- Cl substituting for Ni at the (101) twin boundary in MnP-type NiSi, one solute atom per 1.01 nm²: PBEsol (remark: not checked against measurements; the solute relaxes over 1 Å off that site) energy change on moving the solute from a substitutional site in bulk NiSi to the most stable segregation site -2.53 eV